DFT results

GGA-PBEsol predicts that monoclinic Al6P5Sb [C2, #5] has an arithmetic mean of the Voigt and Reuss shear moduli of 42.12 GPa, a Hill-averaged Young's modulus of 107.4 GPa, a VRH Poisson's ratio of 0.275, a Vickers hardness H_V from an empirical formula of 6.360 GPa and a longitudinal wave velocity of the polycrystalline aggregate of 6.969 km/s.

GGA-PBEsol predicts that monoclinic TaInO3 [C2/m, #12] has an arithmetic mean of the Voigt and Reuss shear moduli of 13.94 GPa, a Hill-averaged Young's modulus of 36.97 GPa, a VRH Poisson's ratio of 0.326, a longitudinal wave velocity of the polycrystalline aggregate of 2.776 km/s and a polycrystalline transverse sound velocity of 1.411 km/s.

PET-OMAD-S (machine-learned potential) gives Mg5In6Al [Immm] an arithmetic mean of the Voigt and Reuss shear moduli of 12.37 GPa, a Hill-averaged Young's modulus of 33.88 GPa, a VRH Poisson's ratio of 0.369, a longitudinal wave velocity of the polycrystalline aggregate of 3.382 km/s, a polycrystalline transverse sound velocity of 1.539 km/s and a Debye temperature from elastic constants of 183.8 K.

MACE-MPA-0 (machine-learned potential) predicts that Cd2Hg3Te5 [Imm2] has an arithmetic mean of the Voigt and Reuss shear moduli of 13.40 GPa, a Hill-averaged Young's modulus of 35.71 GPa, a VRH Poisson's ratio of 0.332, a longitudinal wave velocity of the polycrystalline aggregate of 2.845 km/s, a polycrystalline transverse sound velocity of 1.426 km/s and a Debye temperature from elastic constants of 143.0 K.

PET-OMat-S (machine-learned potential) predicts that orthorhombic Pt4NiRh3Ag [Fmm2, #42] has an arithmetic mean of the Voigt and Reuss shear moduli of 76.24 GPa, a Hill-averaged Young's modulus of 203.7 GPa, a frequency of the highest optical mode at Γ in the computed cell of 207.0 cm-1, an excess enthalpy over a mechanical mixture of Fmm2 AgRh3Pt5 and Fmm2 AgRh3Ni5 of -8.384 meV/atom, a VRH Poisson's ratio of 0.336 and a longitudinal wave velocity of the polycrystalline aggregate of 4.443 km/s.

PET-OMAD-S (machine-learned potential) predicts that cubic ZnAuLaCa [F-43m, #216] has an arithmetic mean of the Voigt and Reuss shear moduli of 25.81 GPa, a Hill-averaged Young's modulus of 67.21 GPa, an elastic stiffness constant C11 of 83.78 GPa, an elastic stiffness constant C12 of 42.99 GPa, an elastic stiffness constant C44 of 30.21 GPa and a VRH Poisson's ratio of 0.302.

PET-OMat-S (machine-learned potential) predicts that Zr3FeCu [C2/m] (remark: doubtful) has an arithmetic mean of the Voigt and Reuss shear moduli of 22.45 GPa, a Hill-averaged Young's modulus of 62.70 GPa, a VRH Poisson's ratio of 0.397, a longitudinal wave velocity of the polycrystalline aggregate of 4.333 km/s, a polycrystalline transverse sound velocity of 1.794 km/s and a Debye temperature from elastic constants of 227.6 K.

PET-OMat-S+D3(BJ) (machine-learned potential) gives triclinic Ga3Al3N5P [P1, #1] an arithmetic mean of the Voigt and Reuss shear moduli of 91.99 GPa, a Hill-averaged Young's modulus of 230.7 GPa, a frequency of the highest optical mode at Γ in the computed cell of 706.3 cm-1, an excess enthalpy over a mechanical mixture of R3 Al6N5P and R3 Ga6N5P of -5.818 meV/atom, a VRH Poisson's ratio of 0.254 and a Vickers hardness H_V from an empirical formula of 13.89 GPa.

r²SCAN+D3(BJ) gives monoclinic AlCuSe2 [C2, #5] an arithmetic mean of the Voigt and Reuss shear moduli of 19.06 GPa, a Hill-averaged Young's modulus of 47.71 GPa and a VRH Poisson's ratio of 0.251.

MACE-MPA-0 (machine-learned potential) predicts that monoclinic Au2Ba8P [C2/m, #12] has an arithmetic mean of the Voigt and Reuss shear moduli of 8.04 GPa, a Hill-averaged Young's modulus of 20.94 GPa, a VRH Poisson's ratio of 0.301, a longitudinal wave velocity of the polycrystalline aggregate of 2.478 km/s, a polycrystalline transverse sound velocity of 1.321 km/s and a Debye temperature from elastic constants of 119.4 K.

SevenNet-l3i5 (machine-learned potential) predicts that orthorhombic TiHf4C2N3 [Immm, #71] has an arithmetic mean of the Voigt and Reuss shear moduli of 143.7 GPa, a Hill-averaged Young's modulus of 361.9 GPa, a VRH Poisson's ratio of 0.259, a longitudinal wave velocity of the polycrystalline aggregate of 6.125 km/s, a polycrystalline transverse sound velocity of 3.491 km/s and a Debye temperature from elastic constants of 509.4 K.

PET-OMAD-S (machine-learned potential) predicts that hexagonal PbInLa6Ge [P-6, #174] has an arithmetic mean of the Voigt and Reuss shear moduli of 8.60 GPa, a Hill-averaged Young's modulus of 24.11 GPa, a frequency of the highest optical mode at Γ in the computed cell of 168.9 cm-1, an excess enthalpy over a mechanical mixture of P-62m La6InGe2 and P-62m La6InPb2 of -12.74 meV/atom, a VRH Poisson's ratio of 0.402 and a longitudinal wave velocity of the polycrystalline aggregate of 2.696 km/s.

PET-OMat-S (machine-learned potential) gives tetragonal Ga2TiHf2 [P4/mbm, #127] an arithmetic mean of the Voigt and Reuss shear moduli of 66.20 GPa, a Hill-averaged Young's modulus of 167.2 GPa, an elastic stiffness constant C11 of 194.0 GPa, an elastic stiffness constant C12 of 61.15 GPa, an elastic stiffness constant C13 of 97.64 GPa and an elastic stiffness constant C33 of 158.1 GPa.

PET-OMat-S (machine-learned potential) predicts that Co6Ge2Si [P-62m] has an arithmetic mean of the Voigt and Reuss shear moduli of 82.27 GPa, a Hill-averaged Young's modulus of 213.9 GPa, an elastic stiffness constant C11 of 297.7 GPa, an elastic stiffness constant C12 of 154.6 GPa, an elastic stiffness constant C13 of 115.3 GPa and an elastic stiffness constant C33 of 252.3 GPa.

PET-OMat-S (machine-learned potential) predicts that monoclinic CaLiNaBr4 [Cm, #8] has an arithmetic mean of the Voigt and Reuss shear moduli of 5.39 GPa, a Hill-averaged Young's modulus of 13.92 GPa, a frequency of the highest optical mode at Γ in the computed cell of 250.1 cm-1, an excess enthalpy over a mechanical mixture of C2/m Li2CaBr4 and C2/m Na2CaBr4 of 13.70 meV/atom, a VRH Poisson's ratio of 0.292 and a longitudinal wave velocity of the polycrystalline aggregate of 2.466 km/s.

SevenNet-0 (machine-learned potential) predicts that monoclinic Ag3TeSeS2F [Cm, #8] has an arithmetic mean of the Voigt and Reuss shear moduli of 4.47 GPa, a Hill-averaged Young's modulus of 12.66 GPa, a frequency of the highest optical mode at Γ in the computed cell of 309.5 cm-1, a VRH Poisson's ratio of 0.415, a longitudinal wave velocity of the polycrystalline aggregate of 2.431 km/s and a polycrystalline transverse sound velocity of 0.926 km/s.

GGA-PBEsol predicts that tetragonal Nb3Se12I [P4/mnc, #128] has an arithmetic mean of the Voigt and Reuss shear moduli of 7.22 GPa, a Hill-averaged Young's modulus of 19.55 GPa, an elastic stiffness constant C11 of 31.37 GPa, an elastic stiffness constant C12 of 12.03 GPa, an elastic stiffness constant C13 of 7.34 GPa and an elastic stiffness constant C33 of 105.2 GPa.

GGA-PBEsol gives cubic ordered In0.75Ga0.25Se [Pm-3m, #221] (remark: doubtful) an arithmetic mean of the Voigt and Reuss shear moduli of 23.76 GPa, a Hill-averaged Young's modulus of 63.24 GPa, an excess enthalpy over a mechanical mixture of Fm-3m InSe and Fm-3m GaSe of 10.87 meV/atom, a VRH Poisson's ratio of 0.331, a longitudinal wave velocity of the polycrystalline aggregate of 3.815 km/s and a polycrystalline transverse sound velocity of 1.917 km/s.

MACE-MPA-0 (machine-learned potential) gives rhombohedral VTi2Hf2N5 [R-3m, #166] an arithmetic mean of the Voigt and Reuss shear moduli of 135.8 GPa, a Hill-averaged Young's modulus of 347.3 GPa, an elastic stiffness constant C11 of 431.1 GPa, an elastic stiffness constant C12 of 159.0 GPa, an elastic stiffness constant C13 of 186.9 GPa and an elastic stiffness constant C33 of 421.3 GPa.

PET-OMAD-S+D3(BJ) (machine-learned potential) predicts that monoclinic InSbSe [Pm, #6] has an arithmetic mean of the Voigt and Reuss shear moduli of 12.03 GPa, a Hill-averaged Young's modulus of 31.09 GPa and a VRH Poisson's ratio of 0.293.

PET-OMAD-S (machine-learned potential) gives orthorhombic In3Al3P2As3Sb [Pmm2, #25] an arithmetic mean of the Voigt and Reuss shear moduli of 29.11 GPa, a Hill-averaged Young's modulus of 75.34 GPa, a frequency of the highest optical mode at Γ in the computed cell of 378.4 cm-1, an excess enthalpy over a mechanical mixture of Pmm2 In6P2As3Sb and Pmm2 Al6P2As3Sb of 14.79 meV/atom, a VRH Poisson's ratio of 0.294 and a Vickers hardness H_V from an empirical formula of 4.396 GPa.

PET-OMAD-S (machine-learned potential) predicts that rhombohedral Tl2Pd3SeS [R3m, #160] has an arithmetic mean of the Voigt and Reuss shear moduli of 20.86 GPa, a Hill-averaged Young's modulus of 56.40 GPa, a frequency of the highest optical mode at Γ in the computed cell of 334.9 cm-1, an excess enthalpy over a mechanical mixture of R-3m Pd3Tl2Se2 and R-3m Pd3Tl2S2 of 1.581 meV/atom, a VRH Poisson's ratio of 0.352 and a longitudinal wave velocity of the polycrystalline aggregate of 3.012 km/s.

CHGNet 0.3.0 (machine-learned potential) predicts that KNaH2 [P4/mmm] has an arithmetic mean of the Voigt and Reuss shear moduli of 6.95 GPa, a Hill-averaged Young's modulus of 18.22 GPa, an excess enthalpy over a mechanical mixture of Fm-3m KH and Fm-3m NaH of 37.69 meV/atom, a VRH Poisson's ratio of 0.311, a longitudinal wave velocity of the polycrystalline aggregate of 4.246 km/s and a polycrystalline transverse sound velocity of 2.225 km/s.

PET-OMat-S (machine-learned potential) gives La3FeC3 [Cmcm] an arithmetic mean of the Voigt and Reuss shear moduli of 31.70 GPa, a Hill-averaged Young's modulus of 84.10 GPa, a VRH Poisson's ratio of 0.327, a longitudinal wave velocity of the polycrystalline aggregate of 4.344 km/s, a polycrystalline transverse sound velocity of 2.205 km/s and a Debye temperature from elastic constants of 278.2 K.